crystal; space group; theory; result
Ca2PbVCl8; P2/m; r2SCAN+U+rVV10; theoretical energy gap 2.92 eV
FrAuBr3; #139; r2SCAN+rVV10; "formation energy relative to the convex hull 0.0 meV atom⁻¹; mass per unit volume 6.49 g/cm^3; E_form (SOC) -1.004 eV per atom"
Sc2Ag2Al; Cmmm; r²SCAN; enthalpy of formation -0.29 eV per atom
ordered Cs0.5K0.5Cl; #166; r2SCAN+rVV10; splitting of the top two valence bands 0.00 eV